First-principles data

compound  case  method  remark  E_onset (O K-edge, σ = 0.25 Mb) [eV]  E_centroid (O K-edge XAS, 528–548 eV) [eV]  energy of the 1st of 2 peaks in the oxygen K-edge X-ray absorption spectrum [eV]  O K-edge photoabsorption peak location (no. 2 of 2) [eV]
non-crystalline InGaZnO4 formed by cooling at 270 kelvin per picosecond  O atom (neighbours Ga at 1.93 Å (which has 5 O), Zn at 2.04 Å (4 O), In at 2.19 Å (6 O), In at 2.22 Å (6 O)), defect-free quenched configuration #4, spectral broadening 1 eV, measured ZnO peak used as the energy calibration standard  r²SCAN with half a core hole  such values missed their lab check; a learned potential made the glass  532.08  538.68  534.3  539.7